First-principles data

## ZrTiNbN4 [Amm2], Va(N)×, in the nitrogen-rich limit
r2SCAN meta-GGA results
E_f: 2.79 eV